Simulation summary

When the (0 1 0) face of Ga<sub>3</sub>NPAs [Imm2] (film thickness 7.4 Å) is calculated with HSEsol, the electron affinity is 4.35 eV.
When a F dopant on a N site (F<sub>N</sub>) (next to 6 Ta) in Ta<sub>2</sub>VN<sub>3</sub> [P-6m2] (1 out of 12) is calculated with DFT (PBEsol), the substitution energy is 2.91 eV.
We ran DFT (PBEsol) on MnPtTe<sub>4</sub> [P2/m] and found that its net magnetic moment is 0.39 μB/atom.
We ran PET-OMat-S (machine-learned potential) on a Ga dopant on an Al site (Ga<sub>Al</sub>) in Hf<sub>3</sub>RhCu<sub>2</sub>Al<sub>3</sub> [P31m] (1 out of 9) and found that its substitution energy is 0.09 eV.
When a neutral Y-on-vanadium antisite defect (Y<sub>V</sub>) in scheelite-type yttrium vanadate (cell size N<sub>atoms</sub> = 24) is calculated with DFT (PBEsol), the net spin moment of the cell is 2 μB and the largest spin moment on one atom is 0.427 μB.
We ran DFT (PBEsol) on the (0 0 1) face of Hf<sub>5</sub>N<sub>4</sub> [I4/m] (film thickness 9.1 Å) and found that its calculated band gap is 0.00 eV.
When NaBaSrO<sub>6</sub>At [F-43m] is calculated with mTASK, the calculated band gap is 2.44 eV.
We ran HSE06+D3 on a 2D sheet of SbSe<sub>2</sub> [C2/m] (2 monolayers) and found that its mean distance to the nearest neighbour is 2.492 Å, its height between the outermost atoms is 8.428 Å and its mean spacing of the layers is 5.316 Å.